Formula & Symmetry & System & Method & Result & expt. \\
\hline
rutile NbO2 & P42/mnm & - & PBEsol & theoretical density 5.932 g/cm3; average distance from each atom to its closest neighbor 2.012 Å; unit cell dimension a 4.922 Å; c lattice constant 2.886 Å; average distance from the Nb site to its 6 nearest neighbors 2.043 Å & density 5.9 g/cm³ (rutile type), a = 4.82, c = 2.98 Å (C4 (rutile type)) \\
antiperovskite Mn₃ZnC & Pm3̄m & collinear AFM, moments changing sign from one (111) plane to the next & PBE & theoretical density 7.095 g/cm3; average distance from each atom to its closest neighbor 2.074 Å & - \\
Ba₂MnMoO₆ & Fm3̄m & (001) biaxial strain, ε = +3% & PBEsol & theoretical density 6.487 g/cm3; average distance from each atom to its closest neighbor 2.131 Å; minimum first-shell distance around Mn 1.963 Å; d_max from Mn to its first coordination shell 2.178 Å; strain perpendicular to the (001) plane -2.506 % & - \\
Ga5Al3As8 & P3m1 & P3m1 order with 38% unlike pairs & PBE & theoretical density 4.513 g/cm3; average distance from each atom to its closest neighbor 2.483 Å; unit cell dimension a 4.050 Å; c lattice constant 26.65 Å & - \\